DFT results

MgCdSSe (space group P3m1, no. 156), at 4 GPa by TPSSh -> theoretical E<sub>gap</sub> 2.38 eV
ordered In<sub>0.5</sub>Ga<sub>0.5</sub>Se (space group C2/c, no. 15) by GW (G0W0 from r2SCAN) -> theoretical E<sub>gap</sub> 1.14 eV
SnGe<sub>3</sub>Si<sub>8</sub> (space group P3m1, no. 156) by HISS+SOC -> theoretical E<sub>gap</sub> 0.55 eV
TiMnRhGe (titanium manganese rhodium germanide) (space group F-43m, no. 216) by optB88-vdW -> theoretical E<sub>gap</sub> 0.20 eV
Sc<sub>2</sub>In<sub>2</sub>O (scandium indium oxide) (space group R-3m, no. 166) by HSE06 -> theoretical E<sub>gap</sub> 0.00 eV
Mg<sub>2</sub>CdZnS<sub>4</sub> (magnesium cadmium zinc sulfide) (space group Cm, no. 8) by HSE06 -> theoretical E<sub>gap</sub> 3.41 eV
RbBaSb (rubidium barium antimonide) (space group P6<sub>3</sub>/mmc, no. 194) by HSEsol -> theoretical E<sub>gap</sub> 0.78 eV
CuHg<sub>2</sub>ScSe<sub>4</sub> (copper mercury scandium selenide) (space group I-4, no. 82) by TASK -> theoretical E<sub>gap</sub> 1.21 eV